Within PBE0, Cu3AgSn2S4Se2 (P1) (remark: doubtful: it includes the strain energy of another functional's geometry) is found to have an enthalpy of mixing ΔH<sub>mix</sub> from the Cmc21 end members Ag<sub>2</sub>SnS<sub>2</sub>Se and Cu<sub>2</sub>SnS<sub>2</sub>Se of 4.883 meV atom⁻¹.